[PET-OMat-S (machine-learned potential)] Cu4SnSb (space group F-43m), As substituting for Sn, 1 in 4: substitution energy E_sub = 0.30 eV
[GGA-PBEsol] orthorhombic Nb6Mo5Mn (space group Immm), (001) facet, d_slab = 6.7 Å: surface energy per unit area = 2.99 J/m^2
[r2SCAN meta-GGA] hexagonal HfFe6Sn6 (space group P6/mmm) (remark: not the ground state): net magnetic moment μ = 1.18 μB per atom
[GGA-PBEsol] rhombohedral ordered Hf0.5Ti0.5C (space group R3m), N_C (site 8 of 8), dopant: N, 4.17%: average DOS within approximately ±0.4 eV of the Fermi level = 0.158 states/eV per atom